CdI2 on BiBrTe by HSE06 with a spin-orbit shift => calculated band gap of BiBrTe 1.226 eV, calculated band gap of CdI₂ 3.116 eV
WSe₂/PbI₂ vdW heterojunction by HSE06 with a spin-orbit shift => calculated band gap of PbI₂ 2.450 eV, calculated band gap of WSe₂ 1.720 eV
BiOI/In2Se3-oct vdW heterojunction by HSE06 with a spin-orbit shift => calculated band gap of In₂Se₃-oct 1.504 eV, calculated band gap of BiOI 1.938 eV
GeBi2Te4 on In2Se3-tet by HSE06 with a spin-orbit shift => calculated band gap of In₂Se₃-tet 1.504 eV, calculated band gap of GeBi₂Te₄ 0.532 eV
HfS₂/Bi₂Te₂S vdW heterojunction by HSE06 with a spin-orbit shift => calculated band gap of Bi₂Te₂S 0.576 eV, calculated band gap of HfS₂ 2.007 eV
BiTeBr/Sb₂Te₃ vdW heterojunction by HSE06 with a spin-orbit shift (remark: unreliable, as it has next to no gap) => calculated band gap of Sb₂Te₃ 0.718 eV, calculated band gap of BiTeBr 1.226 eV
PbI₂/In2Se3-up vdW heterojunction by HSE06 with a spin-orbit shift => calculated band gap of In₂Se₃-up 1.504 eV, calculated band gap of PbI₂ 2.450 eV
BiBrTe/MoTeSe vdW heterojunction by HSE06 with a spin-orbit shift => calculated band gap of MoTeSe 1.592 eV, calculated band gap of BiBrTe 1.226 eV
PbBi₂Te₄/SnS₂ vdW heterojunction by HSE06 with a spin-orbit shift => calculated band gap of SnS₂ 2.457 eV, calculated band gap of PbBi₂Te₄ 0.449 eV
MoSeS/Bi₂Te₃ vdW heterojunction by HSE06 with a spin-orbit shift => calculated band gap of Bi₂Te₃ 0.439 eV, calculated band gap of MoSeS 1.938 eV
PbFI/HfSe₂ vdW heterojunction by HSE06 with a spin-orbit shift => calculated band gap of HfSe₂ 1.132 eV, calculated band gap of PbFI 2.692 eV